Computed values

Compound, Case, Method, Electric quadrupole coupling eQV_zz/h of the antimony-121 nucleus [MHz], Atomic spin population (Voronoi partitioning) [electrons]
sapphire (Al₂O₃), "antimony atom occupying an aluminum lattice site (Sb_Al), charge -1, spin 1/2, about C3 symmetry, nucleus: Sb with 3 O at 2.08 Å, part of the defect and with the most spin", PBEsol on HSE06 geometries, 893, 0.501